First-principles data

r²SCAN predicts that an O atom (bonded to 2 In and 2 Zn; 3.32 Å from the defect) at interstitial H (charge +1; as a hydroxyl; nearest metals Ga at 2.4 Å, Ga at 2.5 Å, Zn at 2.7 Å, Ga at 3.0 Å and Ga at 3.1 Å) in amorphous InGaZnO4 (remark: not checked against measurements; a learned potential made the glass; without the cell's charged background, about 0.2 eV higher per unit of positive charge; with the core hole its sign may differ) has an initial-state ΔBE(O 1s) vs. the O mean in the defect-free film of -0.54 eV and an O 1s BE shift (initial state only, same atom, defective minus pristine) of -0.03 eV.